First-principles data

With PW91, we obtain for α-Sn an electronic density of states near the Fermi level (within about 0.2 eV) of 0.064 states/eV per atom.
With DFT (PBEsol), we obtain for orthorhombic NbW2Ga6 [No. 21] an electronic density of states near the Fermi level (within about 0.2 eV) of 0.628 states/eV per atom.
With DFT-LDA, we obtain for Ni3PdGeSi3 [Pm] (remark: doubtful: the k-mesh, or the interpolation on it, may be too coarse) an electronic density of states near the Fermi level (within about 0.2 eV) of 0.259 states/eV per atom.
With DFT (PBE), we obtain for a freestanding sheet of MoTaS2Te2 an electronic density of states near the Fermi level (within about 0.2 eV) of 0.585 states/eV per atom.